{"formula": "hexagonal HfPd₂Si", "sg": "No. 194", "xc": "r2SCAN", "ρ(300 K) [μΩ-cm]": 39.4}
{"formula": "cubic Zn₃Al", "sg": "No. 221", "xc": "PBEsol", "ρ(300 K) [μΩ-cm]": 4.2}